Relaxed structures from a DFT study of these cases:
- cleavage on the (110) plane of SrF2 (Fm-3m); fluorite-type structure
- the (110) surface of SrF2 (Fm-3m); fluorite-type structure

They can include metastable forms, forms that only their symmetry keeps from distorting, and reference structures, such as a clean host or a free molecule. Many lattices were held, and may come from another functional. Learned potentials proposed many of the starting structures, and made any amorphous part.

The crystal (SrF2), relaxed in r2SCAN with the lattice free:
{"group": "Fm-3m", "cell": {"a": 5.789}, "sites": [["F", "8c", 0.25, 0.25, 0.25], ["Sr", "4a", 0, 0, 0]]}

A slab (16 F and 8 Sr atoms), relaxed in r2SCAN with the first 6 atoms held:
24
Lattice="4.0932 0 0 0 5.7886 0 0 0 26.8" pbc="T T F"
F 0 1.447 12.39
Sr 2.047 2.894 12.39
F 0 4.342 12.39
Sr 0 0 14.436
F 2.047 1.447 14.436
F 2.047 4.342 14.436
F 2.047 1.36 6.271
F 2.047 4.421 6.271
Sr 0 5.785 6.398
Sr 2.047 2.891 8.226
F 0 1.445 8.315
F 0 4.337 8.316
F 2.047 1.449 10.334
F 2.047 4.337 10.333
Sr 0 5.787 10.365
F 0 1.446 16.491
Sr 2.047 2.896 16.461
F 0 4.346 16.492
F 2.047 1.449 18.511
F 2.047 4.346 18.51
Sr 0 0.003 18.6
Sr 2.047 2.898 20.427
F 0 1.534 20.555
F 0 4.262 20.555

The crystal (SrF2), relaxed in PBEsol with the lattice free:
{"group": "Fm-3m", "cell": {"a": 5.761}, "sites": [["F", "8c", 0.25, 0.25, 0.25], ["Sr", "4a", 0, 0, 0]]}

A slab (32 F and 16 Sr atoms), relaxed in r2SCAN with the first 12 atoms held:
48
Lattice="4.0932 0 0 0 11.5773 0 0 0 26.8" pbc="T T F"
F 0 1.447 12.39
Sr 2.047 2.894 12.39
F 0 4.341 12.39
F 0 7.236 12.39
Sr 2.047 8.683 12.39
F 0 10.13 12.39
Sr 0 0 14.436
F 2.047 1.447 14.436
F 2.047 4.341 14.436
Sr 0 5.789 14.436
F 2.047 7.236 14.436
F 2.047 10.13 14.436
F 2.047 1.364 6.276
F 2.047 4.425 6.276
F 2.047 7.153 6.276
F 2.047 10.213 6.276
Sr 0 0 6.4
Sr 0 5.789 6.4
Sr 2.047 2.894 8.23
Sr 2.047 8.683 8.23
F 0 1.448 8.318
F 0 4.341 8.318
F 0 7.237 8.318
F 0 10.129 8.318
F 2.047 1.45 10.335
F 2.047 4.339 10.335
F 2.047 7.238 10.335
F 2.047 10.128 10.335
Sr 0 0 10.366
Sr 0 5.789 10.366
F 0 1.445 16.491
Sr 2.047 2.894 16.46
F 0 4.344 16.491
F 0 7.233 16.491
Sr 2.047 8.683 16.46
F 0 10.132 16.491
F 2.047 1.446 18.508
F 2.047 4.342 18.508
F 2.047 7.235 18.508
F 2.047 10.131 18.508
Sr 0 0 18.596
Sr 0 5.789 18.596
Sr 2.047 2.894 20.427
Sr 2.047 8.683 20.427
F 0 1.53 20.55
F 0 4.258 20.55
F 0 7.319 20.55
F 0 10.047 20.55

A slab (32 F and 16 Sr atoms), relaxed in r2SCAN with the first 18 atoms held:
48
Lattice="4.0932 0 0 0 11.5773 0 0 0 28.9" pbc="T T F"
F 0 1.447 12.39
Sr 2.047 2.894 12.39
F 0 4.341 12.39
F 0 7.235 12.39
Sr 2.047 8.683 12.39
F 0 10.13 12.39
Sr 0 0 14.436
F 2.047 1.447 14.436
F 2.047 4.341 14.436
Sr 0 5.788 14.436
F 2.047 7.235 14.436
F 2.047 10.13 14.436
F 0 1.447 16.483
Sr 2.047 2.894 16.483
F 0 4.341 16.483
F 0 7.235 16.483
Sr 2.047 8.683 16.483
F 0 10.13 16.483
F 2.047 4.364 6.296
F 2.047 7.195 6.299
Sr 0 5.781 6.432
F 0 1.574 8.31
Sr 2.047 2.896 8.337
F 0 4.375 8.348
F 0 7.191 8.346
Sr 2.047 8.673 8.337
F 0 9.994 8.311
F 2.047 1.447 10.342
F 2.047 4.34 10.342
F 2.047 7.232 10.344
F 2.047 10.126 10.341
Sr 0 11.574 10.255
Sr 0 5.787 10.395
Sr 0 0.001 18.477
F 2.047 1.447 18.53
F 2.047 4.341 18.53
F 2.047 7.239 18.531
F 2.047 10.133 18.528
Sr 0 5.791 18.617
F 0 1.413 20.524
Sr 2.047 2.892 20.535
Sr 2.047 8.692 20.535
F 0 10.174 20.526
F 0 4.214 20.563
F 0 7.371 20.561
Sr 0 0.007 22.44
F 2.047 1.424 22.576
F 2.047 10.17 22.574
